{"compound": "NiCuSrAs2", "space_group": "I-4m2, #119", "system": "(110) plane strained biaxially by +0.75%", "method": "PBEsol", "cell volume per atom [Å3/atom]": 17.8}